Simulation summary

| crystal | space group | system | functional | remark | result |
|---|---|---|---|---|---|
| alpha-quartz silicon dioxide | P3_221 | carbon dopant on a silicon site, lowest-energy configuration for each charge state | hybrid DFT (HSE06) | not checked against measurements | change in defect formation energy at -1.5% volumetric strain under hydrostatic deformation, charge state 0 -109 meV; change in defect formation energy at +1.5% volumetric strain under hydrostatic deformation, charge state 0 112 meV; strain-induced shift in formation energy under -2% in-plane biaxial strain on (001), charge state q = 0 -251 meV; strain-induced shift in formation energy under +2% in-plane biaxial strain on (001), charge state q = 0 268 meV; change in defect formation energy at -1% strain under uniaxial stress along [100] for charge state 0, most favorable orientation -75 meV; change in defect formation energy at +1% strain under uniaxial stress along [100] for charge state 0, most favorable orientation 32 meV |
| Cl adsorbed on clean Mo(100), coverage 10.1 nm⁻² | - | reaction Cl(g) → Cl(surface), simulation cell with a 0.79 nm² cross-section parallel to the surface | RPBE//r2SCAN+rVV10 | r2SCAN+rVV10 missed its lab check; r2SCAN+rVV10's magnetism here may be an artefact | average ΔE of reaction over the coverage range from zero to the present coverage -3.58 eV |
| elementary step AlHI2* → AlHI* + I* at the Al/Rh-terminated (110) surface of RhAl | - | - | harmonic transition-state theory on r2SCAN+rVV10//rev-vdW-DF2 | the same calculation in rev-vdW-DF2 missed its lab check on barriers | log10 of the reactive sticking probability at 300 °C 0.0 |
| gaseous MoO2H⁻ | - | triplet, anion of: hydridodioxomolybdenum | PBE0-D3(BJ)//ωB97X-D3(BJ) | the singlet is spin-contaminated, so the true gap is probably about twice this | singlet energy relative to the triplet (without ZPE) 0.25 eV |
| additional Pb atom in porous low-k organosilicate (SiCOH) containing two CH3 groups for every three Si | - | electron chemical potential at midgap | r2SCAN+rVV10 on r2SCAN geometries | not checked against measurements; the glass is a bond-switching model; a higher charge may be more stable | energetically favoured charge state 1 e |
| In-Ga-O in the amorphous phase (In:Ga at. ratio 1:2) | - | O atom (bonded to 3 Ga; 2.71 Å from the defect) at an O vacancy holding one H (charge -1; as H on metal; the missing O was bonded to 4 Ga; nearest metals Ga at 1.7 Å, Ga at 2.0 Å, Ga at 2.2 Å, Ga at 2.2 Å and Ga at 3.3 Å) | HSE06 on r2SCAN geometries | such values missed their lab check; a learned potential made the glass; it may ionize in a larger cell; metals trap two of the electrons, and in HSE06 such forms are almost never as stable as charge +1 | electric quadrupole coupling constant C_Q of the O-17 nucleus 6.75 MHz |
| a-InGaZnO4 at a low density of 5.53 g/cm³ | - | Zn atom (bonded to 4 O; 3.40 Å from the defect) at interstitial H (charge -1; as a hydroxyl; nearest metals Zn at 2.4 Å, In at 2.5 Å, In at 2.5 Å, In at 2.6 Å and Ga at 2.9 Å) | HSE06 on r2SCAN geometries | such values missed their lab check; a learned potential made the glass; it may ionize in a larger cell; metals trap two of the electrons, and in HSE06 such forms are almost never as stable as charge +1 | ⁶⁷Zn NMR quadrupolar coupling parameter C_Q 23.7 MHz |
| Si–O bond cleavage by H3PO4 in the low-k organosilicate cluster model Si(CH3)(OH)2-OSi(OH)3 in aqueous solution | - | explicit solvation by 3 further H2O, 1 mol dm⁻³ etchant, by an associative mechanism | LC-ωPBE-D3(BJ)/SMD//B3LYP-D4 | this method missed its lab check | free energy of the pre-reaction complex with respect to the isolated reactants at 25 °C 20.2 kJ/mol; ΔG(INT) vs. separated reactants (adduct, 25 °C) 73.2 kJ/mol; ΔG(TS2, Si–O cleavage + H transfer) vs. separated reactants at 25 °C 84.0 kJ/mol; Gibbs free energy of the product complex relative to the separated reactants at 25 °C 18.3 kJ/mol |
| gas-phase reaction BEtCl2 → BHCl2 + C2H4 | - | - | ωB97M-V//PBE0-D3(BJ) | this method missed its lab check | ΔH‡ (298 K), one step 181.0 kJ/mol; activation Gibbs energy ΔG‡ at 298 K and 1 bar for a single step 185 kJ/mol; activation Gibbs energy ΔG‡ at 500 K and 1 bar for a single step 188 kJ/mol; activation Gibbs energy ΔG‡ at 700 K and 1 bar for a single step 190 kJ/mol |
| free-standing (001) slab of polar orthorhombic (Pca21) HfO2 with 6 cation layers | - | polar direction [001], 1×2 periodicity, OH⁻/H⁺ adsorbed on the positive/negative surface, 3 of each ion per 52 Å² cell | r2SCAN on r2SCAN+rVV10 geometries | not checked against measurements; sensitive to the arrangement of H | vacuum level offset ΔE_vac (positive polar face minus negative polar face) 0.72 eV |
| In-Ga-O in the amorphous phase (In:Ga at. ratio 1:1) | - | Ga atom (bonded to 5 O; to 4 O without the defect; 3.80 Å from the defect) at interstitial H (charge -1; as a hydroxyl; nearest metals In at 2.4 Å, In at 2.5 Å, Ga at 2.8 Å, In at 2.9 Å and In at 3.0 Å) | LAK on r2SCAN geometries | such values missed their lab check; a learned potential made the glass; it may ionize in a larger cell; metals trap two of the electrons, and in HSE06 such forms are almost never as stable as charge +1; includes a lasting rearrangement of the glass | ⁷¹Ga NMR quadrupolar coupling parameter C_Q 20.7 MHz |
| C2H6* on Ru(0001) | - | - | rev-vdW-DF2 | - | change in zero-point energy upon adsorption -0.02 eV; net Bader charge of the adsorbate -0.01 e; ΔΦ (after minus before adsorption) at one adsorbate per 1.02 nm² -0.43 eV; highest unscaled harmonic adsorbate frequency ω_max 3016 cm^-1 |